1. rhombohedral Ni2AgSn4 (No. 166): PBEsol lowest optical phonon at the zone centre (negative if imaginary) 65.12 cm⁻¹
2. orthorhombic CaZrO3(010) surface (No. 63), 20.7 Å thick: r²SCAN surface energy 1.71 J/m2
3. trigonal Pt2In3 (No. 164), point defect Rh_Pt, 1 out of 12: PBEsol density of states within about 0.4 eV of the Fermi level 0.269 states/eV per atom
4. rhombohedral Sc3Pt4In(10-10) surface (No. 166), 6.6 Å thick: r2SCAN+SOC (remark: doubtful: it includes the strain energy of another functional's geometry) surface energy 1.43 J/m2
5. As2Se3, point defect S_Se (3-fold site) in a sheet, 1 out of 27: HSE06 ionization energy 5.72 eV
6. trigonal YAgS2 (No. 156), point defect Zn_Ag, 1 out of 9: LDA (remark: doubtful: it includes the strain energy of another functional's geometry) substitution energy 0.31 eV
7. La2AuGe, thin (110)-oriented layer, with a thickness of about 10 Å, orientation given in the ordered crystal's own axes: vdW-DF-cx density of states within about 0.2 eV of the Fermi level 0.868 states/eV per atom
8. tetragonal Mg2AgGaSe4 (No. 121), point defect Au_Ag, 1 out of 8: LC-ωPBE theoretical widest gap near the Fermi level 6.996 eV, theoretical gap between filled and empty levels 6.996 eV
9. tetragonal YNi2Al2 (No. 139), neutral point defect Al_Ni (4-fold site), 30-atom cell, chemical potentials of the pure elements: MS-PBEl (remark: doubtful: it includes the strain energy of another functional's geometry) formation energy 0.49 eV
10. triclinic ZnIn2VO6 (No. 1), point defect N_O (site 3 of 6), 1 out of 18: PBEsol substitution energy 2.73 eV
11. rhombohedral GeBi2S2Te2 (No. 160), point defect Cd_Bi (site 1 of 2), 1 out of 8: HSE06 theoretical widest gap near the Fermi level 0.851 eV, theoretical gap between filled and empty levels 0.000 eV
12. tetragonal W4PtCuAl10 (No. 139): HSE06 density of states within about 0.4 eV of the Fermi level 0.228 states/eV per atom, shear modulus (Hill average) 102.7 GPa, Young's modulus (Hill average) 256.8 GPa, elastic constant C11 352.6 GPa, elastic constant C12 93.48 GPa, elastic constant C13 81.45 GPa
13. tetragonal KAg2VO4 (No. 121), neutral vanadium-on-silver antisite, 32-atom cell, chemical potentials of the pure elements: r²SCAN formation energy -1.50 eV
14. trigonal InSnBi (No. 156), neutral point defect Sn_Bi, 27-atom supercell: OFR2 density of states within about 0.4 eV of the Fermi level 0.547 states/eV per atom
15. CaBi2S4, sheet: SG4 electron affinity 4.76 eV
16. tetragonal Mg8Ga(001) surface (No. 139), 4.4 Å thick: r²SCAN work function 3.52 eV
17. rhombohedral YNiCuZn(11-20) surface (No. 160), 6.2 Å thick: LDA work function 4.19 eV
18. orthorhombic CaLa3Pt2(110) surface (No. 26), 4.3 Å thick: SG4 work function 2.61 eV
19. monoclinic KTlO(010) surface (No. 12), 3.6 Å thick: r²SCAN theoretical smallest direct gap 2.043 eV
20. monoclinic MnRhCl6 (No. 5), nanosheet, thickness 1 layer: rev-vdW-DF2 cleavage energy 0.22 J/m2
21. tetragonal Sr3Ir4Ga4 (No. 121), point defect Ge_Ga, 1 out of 12: r²SCAN substitution energy -0.20 eV
22. InGa2AlAs4 (C2/m), neutral In vacancy, 32-atom cell, from the pure elements: PET-OMat-S (machine-learned potential) formation energy 0.91 eV
23. orthorhombic ZrGeSeTe3 (No. 36): HSE06+D3 theoretical band gap 1.04 eV
24. Ca2Al2O5 (Ima2), Ta substituting for Al (4-fold site), 1 in 8: PBEsol lattice constant a 14.73 Å, lattice constant b 5.327 Å, lattice constant c 5.277 Å, mean distance from the doped site to its 4 nearest neighbours 1.923 Å, change in volume per atom 2.361 %